DFT results

crystal & case & method & remark & result \\
\hline
SiO2/Si(001) & Si dangling bond (backed by three Si, a centre of the Pb family) near the interface, at a depth of 1.0 Å in the Si from interface 1 & HSE06 & one site in one model; one charge is only metastable; this method failed its lab check & vertical level above valence band of Si (charge +1 to 0) -0.07 eV; relaxation energy after the vertical transition (charge +1 to 0) 0.24 eV; mass-weighted displacement ΔQ between the charge states (+1/0) 2.2 amu^½ Å \\
interstitial H near the interfaces of the HfO2/SiO2/Si(001) structure & 0.2 Å into the Si from interface 1, the upper (001) face of Si against SiO2, bonded to 2 Si at charge +1, bonded to 1 Si at charge -1 & HSE06 & one site in one model; this method missed its lab check; includes rebonding & vertical level above valence band of Si (charge +1 to 0) 1.09 eV; relaxation energy after the vertical transition (charge +1 to 0) 0.38 eV; vertical level above valence band of Si (charge 0 to +1) 0.25 eV; relaxation energy after the vertical transition (charge 0 to +1) 0.46 eV; mass-weighted displacement ΔQ between the charge states (+1/0) 5.5 amu^½ Å \\